Calculated properties

With r2SCAN, we obtain for ZrFe2Si (Fm-3m) a calculated largest spacing between adjacent energy levels near the Fermi level of 0.779 eV and a calculated energy separation between the highest filled and lowest empty states of 0.779 eV.

With r2SCAN, we obtain for wolframite-type NiMoO₄ (remark: not the ground state) a cell length a of 4.571 Å, a b-axis lattice constant of 5.667 Å and a c lattice constant of 4.858 Å.

With SG4, we obtain for In substituting for Ti in Ti4O5 (I4/m) (1 in 16) an electronic density of states near the Fermi level (within about 0.4 eV) of 0.430 states/eV per atom.

With HISS, we obtain for Fe₂AgS₃ (P2₁/c, No. 14) a net magnetic moment μ of 1.0 μB per atom.

With PBEsol, we obtain for Ca₄Cu₃NiSi₈ (C2/m, No. 12) a cell volume per atom of 18 Å3/atom.

Calculations on Cs₂Ga₃ (I4/mmm, No. 139) with r2SCAN yield an enthalpy of formation of -0.2 eV per atom.

Calculations on a (100) film of LaPtAuSi2 (about 11 Å thick (on the ordered crystal's own axes), with Cu for the outermost Au) with HISS+SOC yield a calculated E_gap of 0.0 eV.

Calculations on Sr₂MnO₃F (100) (P4/nmm, No. 129) (9.5 Å film) with HSE12s (remark: not the ground state; doubtful) yield an electron affinity (EA) of 2.4 eV.

Calculations on Nb substituting for Ti (12-fold site) in Ti2As (P31m) (1 in 18) with optB88-vdW (remark: doubtful: it includes the strain energy of another functional's geometry) yield a ΔE_sub of 0.8 eV.

Calculations on Pt₂Ag₃ (P4₂/m, No. 84) with EAM (force field) yield a cell volume per atom of 16 Å3/atom.

Calculations on Ge₃Si₄ (I4̄m2, No. 119) with LDA yield a calculated largest spacing between adjacent energy levels near the Fermi level of 0.451 eV and a calculated energy separation between the highest filled and lowest empty states of 0.451 eV.

Calculations on the (110) surface of TiMo2Al (F-43m) (6.6 Å film) with PBEsol yield a work function φ of 4.5 eV.